Computed values

Calculations on the elementary step CH3CO* + * → CH2CO* + H* on Ru(10-15) with RPBE//rev-vdW-DF2 (remark: not checked against measurements) yield a ΔEr (each adsorbed species calculated separately) of 0.03 eV.
Calculations on the reaction SiH2* → SiH* + H* (decomposition of an adsorbed fragment; the group's H moves to a surface Si atom that is bonded to its site) bridging neighbouring atoms of two dimers in one row (Si and Ge) on (001)-(2×1) surface of Si, clean away from the reaction site (slab model with a 2.36 nm² lateral cell) with r2SCAN+rVV10 (remark: not checked against measurements; a state with two lone dangling bonds may have a lower, spin-polarized form) yield a reaction energy ΔE of 0.16 eV.
Calculations on the reaction O-H* + Ru(EtCp)2 → O-Ru(EtCp)* + EtCpH (Ru(EtCp)2 = bis(ethylcyclopentadienyl)ruthenium) at a full inhibitor layer of (dimethylamino)trimethylsilane (bound by SiMe3(NMe2) + H* → SiC3H9* + C2H7N; 2.5 per nm²), less one molecule per cell, on SiO2(101) (α-cristobalite, 4.9 single SiOH/nm²) (1.63 nm² of surface per supercell) with ωB97M-V//r2SCAN+rVV10 (remark: not checked against measurements; the separated products may be too high) yield a reaction energy from the separated reactants to the separated products of 2.00 eV.
Calculations on the reaction Hf(NMe2)4 → C8H23HfN4* + H* (by C-H scission; Hf(NMe2)4 = tetrakis(dimethylamido)hafnium) at a full inhibitor layer of 3-hexyne (bound by hexyne → C6H9* + H*; 2.6 per nm²) on bare C54-TiSi2(001) (1.57 nm² cell) with r2SCAN+rVV10 (remark: not checked against measurements; a product has no bond to the surface, and might desorb; the slab has a lower form) yield a reaction energy with the products still adsorbed, referenced to the separated reactants of 0.64 eV.